First-principles data

compound & space group & system & experiment & functional & remark & result \\
\hline
FeSi & P21/c & -0.8% uniaxial strain along [100] & unstrained FeSi (P213): density = 6.1 g/cm³ (300 K) & DFT (r2SCAN) & - & unit-cell edge length a 4.297 angstrom; length of lattice vector b 4.409 angstrom; lattice parameter c 5.151 angstrom; ρ 6.465 g/cc; average nearest-neighbor distance ⟨d$_{NN}$⟩ 2.295 angstrom; shortest Si–X distance (X in the first shell) 2.295 angstrom \\
TiCoGe & P6$_3$mc & - & - & DFT (r2SCAN) & without LO-TO splitting & highest optical phonon frequency at Γ 280 cm⁻¹ \\
Nb$_2$PdPtGe$_2$ & Pmc2$_1$ & - & - & SG4 & - & formation energy -0.63 eV per atom \\
CsGa6 & Pm-3m & - & - & DFT-LDA & - & formation energy 0.02 eV per atom \\
Hf$_2$Se$_3$ & C2/m & - & - & r²SCAN+D3(BJ) & - & DOS near E$_F$ (about ±0.2 eV) 0.419 states/eV per atom \\
AgLiIn$_2$Te$_4$ & I$\bar{4}$ & - & - & PET-OMat-S+D3(BJ) (machine-learned potential) & - & frequency of the lowest Γ-point optical mode (negative values denote imaginary frequencies) 27.95 cm⁻¹ \\
W$_6$Cu$_7$ & R$\bar{3}$m & - & - & optB88-vdW & - & computed bandgap energy 0.00 eV \\
MoSe$_2$ & C2/m & +2.25% biaxial strain in the (100) plane & unstrained MoSe2 (P63/mmc): band gap = 1.1 eV (indirect) & vdW-DF2 & - & computed bandgap energy 0.00 eV \\
Co4Ni3Pd & P-6m2 & - & - & PBEsol+SOC & - & DOS near E$_F$ (about ±0.2 eV) 1.038 states/eV per atom; maximum spin magnetic moment on a single atom 1.701 μ_B; maximum absolute local orbital moment 0.069 μ_B \\
Ir$_4$MgZnHf$_2$ & I4/mmm & - & - & SCAN & doubtful: it includes the strain energy of another functional's geometry & formation energy -0.87 eV per atom \\
ScCa2TaO6 & Fm-3m & - & - & BEEF-vdW & - & volume 13.3 Å³ per atom \\
TaNb$_5$Co$_4$Ni$_2$ & Imm2 & - & - & DFT (PBEsol) & - & ρ 10.00 g/cc; average nearest-neighbor distance ⟨d$_{NN}$⟩ 2.510 angstrom; unit-cell edge length a 4.213 angstrom; length of lattice vector b 12.04 angstrom; lattice parameter c 6.534 angstrom; mean Ta-site bond distance (CN = 8) 2.476 angstrom \\
Tl$_6$OSe$_2$ & P$\bar{3}$m1 & - & - & DFT (r2SCAN) & - & hole effective mass m$_h$* harmonically averaged over directions 0.578 m₀ \\
Ag$_5$Al$_4$ & I4/mmm & - & - & PET-MAD-S 1.6 (machine-learned potential) & - & G$_{VRH}$ 20.00 GPa; Hill Young's modulus E$_H$ 55.78 GPa; energy per atom referenced to the P$\bar{1}$ structure 5.32 meV/atom; ν$_{VRH}$ 0.395; longitudinal sound velocity v$_l$ (polycrystalline) 3.981 km/s; S-wave velocity of the polycrystalline material 1.660 km/s \\
Pt$_4$SiGe$_3$ & Pm & +2% biaxial strain in the (100) plane, other dimensions held & - & DFT (PBEsol) & - & DOS near E$_F$ (about ±0.2 eV) 0.274 states/eV per atom; energy relative to the unstrained structure 13.48 meV/atom; mean in-plane stress σ$_∥$ (positive = tensile) 6.562 GPa \\
KInTe & Cmcm & - & - & DFT (PBEsol) & - & frequency of the lowest Γ-point optical mode (negative values denote imaginary frequencies) 42.33 cm⁻¹ \\